Simulation summary

- orthorhombic SbGaS₂Se (Cmc2₁, No. 36): DFT-r2SCAN computed band gap 1.67 eV
- tetragonal Fe₄Ni₂GaPb (P-4m2, No. 115): PBEsol+DMFT computed band gap 0.00 eV